r2SCAN meta-GGA predicts that the (1 0 0) surface plane of Ra2AuO3 [No. 71] (7.7 Å film) has a surface energy of 0.8 J/m2. r2SCAN meta-GGA gives Cd2HgS2Se [Imm2] an electron effective mass of 0.08 m_e. HISS+SOC predicts that the (0 0 1) surface plane of trirutile-type MgBi2O6 (14.7 Å film) has a calculated smallest direct gap of 2.554 eV. Experiment gives bulk MgBi2O6 (trirutile, P42/mnm) a band gap of 1.61 eV. r2SCAN meta-GGA predicts that a neutral monovacancy (VI) (site 3 of 4) in I [No. 5] (24-atom cell, from the pure elements) (remark: doubtful: it includes the strain energy of another functional's geometry) has a formation energy of 0.6 eV. r2SCAN+rVV10 gives MgScNi [No. 63] a density of states within about 0.2 eV of the Fermi level of 0.605 states/eV per atom. r2SCAN meta-GGA gives a N-for-Te substitution (NTe) in Bi2O2Te [No. 139] (1 in 5) (remark: doubtful: a missing or small moment may come from starting with too little spin, or none) a density of states within about 0.4 eV of the Fermi level of 0.256 states/eV per atom. GGA-PBEsol predicts that YFe4As2 [No. 136] has a calculated band gap of 0.0 eV. MACE-MPA-0+D3(BJ) (machine-learned potential) predicts that InGa3AlAs3Sb2 [No. 8] has a formation energy of -0.2 eV/atom. B3LYP predicts that LaSc3H4I8 [No. 44] (remark: doubtful: it includes the strain energy of another functional's geometry) has an energy of mixing from LaHI2 and ScHI2 in the P63/mmc structure of 27.34 meV/atom. r2SCAN meta-GGA gives a neutral Bi-on-Ag antisite defect (BiAg) (4-fold site) in Ba2YAg3Bi4 [No. 115] (30-atom cell) a mean outward shift of the defect site's first shell of neighbours of 0.398 Å and a largest shift of a host atom of 0.406 Å. GGA-PBEsol gives Ta2NbCo2Mo4 [No. 12] a density of states within about 0.4 eV of the Fermi level of 0.929 states/eV per atom, a spin polarisation near the Fermi level of -7.12 % and a largest spin moment on one atom of 1.004 μB. GGA-PBEsol predicts that Zn2CdHgTe3Se [No. 8] has an electron effective mass of 0.04 m_e. HSE06 hybrid DFT predicts that Zn substituting for Si in Ta2Si [I4/mcm] (1 in 8) (remark: doubtful: it includes the strain energy of another functional's geometry) has a substitution energy of 1.7 eV. sX-LDA predicts that a N-for-P substitution (NP) (site 8 of 8) in ordered In0.125Ga0.875P [No. 160] (1 in 24) has a calculated widest gap near the Fermi level of 0.601 eV and a calculated gap between filled and empty levels of 0.601 eV. HSE06 hybrid DFT predicts that ScIr2Ga4 [No. 166] has a density of states within about 0.2 eV of the Fermi level of 0.353 states/eV per atom. DFT-LDA predicts that a Zn-for-Ni substitution (ZnNi) (next to 9 Ni and 3 Sn) in Ni5Sn [No. 155] (1 in 20) (remark: doubtful: the average over energy may be far from the value at the Fermi level itself, and can even change the other way) has a density of states within about 0.4 eV of the Fermi level of 1.327 states/eV per atom.